DFT results

DFT-r2SCAN predicts that Ti9Mo3Al4 (space group P4/mmm) has an average volume per atom of 16.1 Å³ per atom.